Compound & Symmetry & Theory & Remark & Result \\
\hline
SiGe3C4 & #6 & r2SCAN meta-GGA & doubtful: the cell and its end members may not have kept one structure & excess enthalpy over a mechanical mixture of Ama2 SiC and Ama2 GeC 35.2 meV atom⁻¹ \\
TiIrCoIn & #216 & SevenNet-l3i5 (machine-learned potential) & - & vL (polycrystal) 3.976 km s⁻¹; aggregate shear-wave velocity VS 0.699 km s⁻¹; Debye temperature ΘD from the average sound velocity 95.92 K \\